Calculated properties

Cu₃Sr₂O₅ in Cmmm, No. 65, biaxial ε∥ = -1%, (010) plane
functional: HSE
electronic DOS in a window of about ±0.2 eV centered on the Fermi energy: 0.211 states/eV per atom
energy difference ΔE with respect to the unstrained lattice: 0.296 meV/atom
average of the two in-plane principal stresses (tension taken as positive): -0.286 GPa

AuY₃Mg₃Si₂ in P-62m, No. 189
functional: r²SCAN
electronic DOS in a window of about ±0.2 eV centered on the Fermi energy: 0.242 states/eV per atom
isotropic shear modulus μ (Hill approximation): 55.98 GPa
Young's modulus (Voigt–Reuss–Hill average): 135.7 GPa
C11: 142.9 GPa
C12: 30.71 GPa
C13: 58.73 GPa

Ni₂Rh₄Ti₂B in I4/mmm, No. 139
functional: vdW-DF
electronic DOS in a window of about ±0.2 eV centered on the Fermi energy: 0.653 states/eV per atom

AlCo₃Nb₂ in P4/mmm, No. 123, biaxial ε∥ = +3%, (110) plane
functional: GGA-PBEsol
electronic DOS in a window of about ±0.2 eV centered on the Fermi energy: 0.896 states/eV per atom
energy difference ΔE with respect to the unstrained lattice: 16.98 meV/atom
average of the two in-plane principal stresses (tension taken as positive): 6.753 GPa

Ta2Ir in I4/mmm, +2% uniaxial strain along [001], other dimensions held
functional: HSE
electronic DOS in a window of about ±0.2 eV centered on the Fermi energy: 0.758 states/eV per atom
average Fermi velocity: 4.771 10⁵ m/s

Al₃CuRh₄ in Pmmm, No. 47, P = 1.5 GPa
functional: HSE
electronic DOS in a window of about ±0.2 eV centered on the Fermi energy: 0.252 states/eV per atom

Ta2W3N5 in Amm2, at 2.5 GPa
functional: GGA-PBEsol
electronic DOS in a window of about ±0.2 eV centered on the Fermi energy: 0.374 states/eV per atom

Al in Pm-3n
functional: SCAN
remark: doubtful
electronic DOS in a window of about ±0.2 eV centered on the Fermi energy: 0.350 states/eV per atom

BaMg2Ag4 in I4/mmm
functional: GGA-PBEsol
electronic DOS in a window of about ±0.2 eV centered on the Fermi energy: 0.328 states/eV per atom

ZnSnHfN in Cmcm, No. 63
functional: DFT-LDA
electronic DOS in a window of about ±0.2 eV centered on the Fermi energy: 0.294 states/eV per atom

GaZnCo₂Pt₂Hf₂ in P-4m2, No. 115, P = 6 GPa
functional: DFT-LDA
electronic DOS in a window of about ±0.2 eV centered on the Fermi energy: 0.590 states/eV per atom
largest on-site spin moment: 0.000 μB

GaMo₄GeC₂ in P-6m2, No. 187, -4.5% strain applied along the [0001] axis
functional: GGA-PBEsol
electronic DOS in a window of about ±0.2 eV centered on the Fermi energy: 0.517 states/eV per atom
energy difference ΔE with respect to the unstrained lattice: 16.18 meV/atom
σ (uniaxial, tension positive): -8.034 GPa

perovskite-type Mn₄C, +2.4% strain applied along the [001] axis
functional: GGA-PBEsol
remark: doubtful
electronic DOS in a window of about ±0.2 eV centered on the Fermi energy: 0.812 states/eV per atom
largest on-site spin moment: 3.194 μB
orbital magnetic moment of the most magnetic element: 0.021 μB
energy difference ΔE with respect to the unstrained lattice: 8.829 meV/atom
σ (uniaxial, tension positive): 11.21 GPa

NiIr₈ in I4/mmm, No. 139, biaxial ε∥ = -1%, (110) plane
functional: DFT-LDA
electronic DOS in a window of about ±0.2 eV centered on the Fermi energy: 1.099 states/eV per atom

PdCaP in P6₃/mmc, No. 194, biaxial ε∥ = +2%, (10-10) plane
functional: vdW-DF-C09
electronic DOS in a window of about ±0.2 eV centered on the Fermi energy: 0.602 states/eV per atom

V₅W₄Nb in P4/mmm, No. 123
functional: r²SCAN
remark: doubtful
electronic DOS in a window of about ±0.2 eV centered on the Fermi energy: 0.986 states/eV per atom

Al₃Rh₂ in P-3m1, No. 164
functional: TM
electronic DOS in a window of about ±0.2 eV centered on the Fermi energy: 0.576 states/eV per atom

CuSi in Immm, No. 71
functional: GGA-PBEsol
electronic DOS in a window of about ±0.2 eV centered on the Fermi energy: 0.258 states/eV per atom
average Fermi velocity: 8.453 10⁵ m/s

SnGeTe₃ in P-31m, No. 162
functional: HSE
electronic DOS in a window of about ±0.2 eV centered on the Fermi energy: 0.311 states/eV per atom

SbBS in R-3m, No. 166, lattice fixed to that of SbBSe
functional: r²SCAN
electronic DOS in a window of about ±0.2 eV centered on the Fermi energy: 0.131 states/eV per atom

NbW5Mo in Fmm2, +2% biaxial strain in the (010) plane, other dimensions held
functional: r²SCAN
electronic DOS in a window of about ±0.2 eV centered on the Fermi energy: 0.413 states/eV per atom
average of the two in-plane principal stresses (tension taken as positive): 11.98 GPa

SnIr₇ in Fm-3m, No. 225, lattice fixed to that of Pt₇Sn
functional: OFR2
electronic DOS in a window of about ±0.2 eV centered on the Fermi energy: 0.891 states/eV per atom

TaC in P-62m, -3% biaxial strain in the (10-10) plane
functional: r²SCAN
electronic DOS in a window of about ±0.2 eV centered on the Fermi energy: 0.555 states/eV per atom
energy difference ΔE with respect to the unstrained lattice: 21.06 meV/atom
average of the two in-plane principal stresses (tension taken as positive): -10.65 GPa

ZnIr₂Ta₂ in P4/mbm, No. 127
functional: TM
electronic DOS in a window of about ±0.2 eV centered on the Fermi energy: 0.511 states/eV per atom

Pt₄FePd₃ in P4/mmm, No. 123
functional: OFR2
electronic DOS in a window of about ±0.2 eV centered on the Fermi energy: 1.372 states/eV per atom
spin polarisation of the electronic states near the Fermi level: -2.87 %
largest on-site spin moment: 3.106 μB

MoZr₅Si₄ in P4/m, No. 83
functional: optB88-vdW
electronic DOS in a window of about ±0.2 eV centered on the Fermi energy: 0.493 states/eV per atom

InAg₂Sc₃ in P4/mmm, No. 123
functional: r2SCAN-L
electronic DOS in a window of about ±0.2 eV centered on the Fermi energy: 0.837 states/eV per atom

cubic TaN
functional: DFT-LDA
electronic DOS in a window of about ±0.2 eV centered on the Fermi energy: 0.422 states/eV per atom
average Fermi velocity: 9.546 10⁵ m/s

Ga₃Ag₄MgCa₂ in P-4m2, No. 115
functional: DFT-LDA
electronic DOS in a window of about ±0.2 eV centered on the Fermi energy: 0.488 states/eV per atom

BaLa4Y4 in I4/mmm, on the lattice of BaSr4Y4
functional: GGA-PBEsol
electronic DOS in a window of about ±0.2 eV centered on the Fermi energy: 1.819 states/eV per atom

YZrGe in I4/mmm
functional: MS2
electronic DOS in a window of about ±0.2 eV centered on the Fermi energy: 1.105 states/eV per atom

VTe2 in R3m, at 1 GPa
functional: DFT-LDA
remark: doubtful: differences from other cells or methods may come from unequal k-meshes, smearings or other settings
electronic DOS in a window of about ±0.2 eV centered on the Fermi energy: 0.833 states/eV per atom
spin polarisation of the electronic states near the Fermi level: -20.44 %
largest on-site spin moment: 0.520 μB